Computed values

formula; system; functional; remark; kinetic energy of the fluorine atom's motion normal to the surface at 7.17 fs into the trajectory [eV]; kinetic energy of the fluorine atom's motion normal to the surface at 15.37 fs into the trajectory [eV]; kinetic energy of the fluorine atom's motion normal to the surface at 23.37 fs into the trajectory [eV]; kinetic energy of the fluorine atom's motion normal to the surface at 34.65 fs into the trajectory [eV]; kinetic energy of the fluorine atom's motion normal to the surface at 47.72 fs into the trajectory [eV]
F-modified Mo(100) (2.5 F nm⁻² added to the bare surface); recoil ejection of F from the surface, 5.9 eV F recoil perpendicular to and away from the surface, outermost site, 2 F–Mo surface bonds, cell area 0.79 nm², 0 K, one run; r2SCAN molecular dynamics; the fragment may still share charge with the slab where its flight was stopped; 4.90; 3.51; 2.61; 1.86; 1.50